Compound; Space group; Case; Functional; Remark; Result; experiment
CaGe2As2; R-3m; sheet, 2 layers; MS-PBEl; -; valence band maximum below the vacuum level 3.88 eV; -
AgZn₂InTe₄; I4̄2m; Au incorporated on the Zn sublattice, substituted fraction x = 1/8; HLE17; -; "theoretical max. energy gap near EF 0.985 eV; theoretical HOMO-LUMO gap 0.000 eV"; -
Ag₆SiSO₈; I4₁/amd; -; HSE06; -; theoretical E_gap 0.92 eV; -
ZrNb₃O₆; R3̄; Sc incorporated on the Zr sublattice, substituted fraction x = 1/4; HSE06; -; "theoretical max. energy gap near EF 1.072 eV; theoretical HOMO-LUMO gap 0.776 eV; total spin magnetic moment of the cell 1 μ_B; largest local spin magnetic moment μ_spin 0.166 μ_B"; -
Na₂Te₂O₇; Imma; Zn incorporated on the Na sublattice (site 1 of 2), substituted fraction x = 1/8; MACE-MPA-0+D3(BJ) (machine-learned potential); -; substitutional energy 0.85 eV; -
Y₂Ni₃Cu; P6₃/mmc; -; PBEsol; -; near-Fermi-level density of states (DOS, window half-width ≈ 0.4 eV) 0.607 states/eV per atom; -
Ru₄Rh₅; I4/mmm; Fe incorporated on the Rh sublattice (next to 8 Rh and 4 Ru), substituted fraction x = 1/15; r²SCAN; -; "near-Fermi-level density of states (DOS, window half-width ≈ 0.4 eV) 0.995 states/eV per atom; spin polarization near the Fermi level -2.14 %; total spin magnetic moment of the cell 1.988 μ_B; largest local spin magnetic moment μ_spin 3.202 μ_B"; -
Mg₃RhPt₂In₃(101̄0) surface; P6̄2m; thickness t = 13.3 Å; HSE12; -; near-Fermi-level density of states (DOS, window half-width ≈ 0.2 eV) 0.354 states/eV per atom; -
Rb₂CuCl₂Br₂; Cmce; -; LDA+U; -; net spin moment 0.14 μB/atom; -
BaHfAu₂Ga₂(112̄0) surface; P6̄m2; thickness t = 4.4 Å; HISS+SOC; doubtful: it includes the strain energy of another functional's geometry; γ_surf 1.24 J/m^2; -
GdCo2B2; I4/mmm; -; PBEsol+SOC; -; net spin moment 1.39 μB/atom; saturation moment per atom 1.4 μB (single crystal)
W₂CoRuCu₃Ni; C2/m; -; HSEsol; -; theoretical E_gap 0.00 eV; -